Calculated properties

elementary step CH$_{3}$C(C)(CH$_{3}$)NH$_{2}$* + * → CH$_{3}$C(C)CH$_{3}$* + NH$_{2}$* on Ir(111)
functional: RPBE//rev-vdW-DF2
activation barrier from the adsorbed reactant: 0.89 eV

p(2×1)-O/Mo(110) (0.5 ML, threefold hollow), surface Mo atom (bonded to 2 O and 10 Mo, and to Ge of the adsorbate; 1.1 Å below the adsorbate-free surface's top heavy atom) beside reacted GeH4 (split into GeH3 (on Mo) and H (on Mo)), at a coverage of 0.89/nm²
functional: RPBE ΔSCF on r2SCAN+rVV10 geometries
remark: its lab check passed, but had no case like this; other products may be lower
core-level Mo 3d5/2 binding energy (from the Fermi level, calibrated to one measured line): 228.19 eV
core-level Mo 3d5/2 binding-energy shift (relative to the substrate's own line): 0.29 eV

α-Al$_{2}$O$_{3}$(0001), hydroxylated, 15.3 bridging OH groups/nm², reaction O-H* + O-Zr(C5H5)(NMe2)2* → (O)2Zr(C5H5)(NMe2)* + HNMe2 (later ligand exchange; following O-H* + ZrCp(NMe2)3 → O-Zr(C5H5)(NMe2)2* + HNMe2; the grafted Zr is bonded to one O and two OH of the surface), 1.37 nm² simulation cell
functional: RPBE//r2SCAN+rVV10
remark: not checked against measurements
reaction energy (to the separated products): -1.02 eV
reaction energy (to the separated products, at the best site found): -1.26 eV
reaction energy (to the adsorbed products, before desorption): -0.35 eV
desorption energy of the gaseous product: -0.68 eV

gas-phase reaction Ge(dmp)2 → Ge(dmp) + dmp, dmp: 3-dimethylaminopropyl
functional: a collision-limit estimate on PBE0-D3(BJ)
remark: not checked against measurements
log10 of an upper bound on the high-pressure rate constant in s⁻¹ (200 °C): -7.7
log10 of an upper bound on the high-pressure rate constant in s⁻¹ (300 °C): -2.6
log10 of an upper bound on the high-pressure rate constant in s⁻¹ (400 °C): 1.0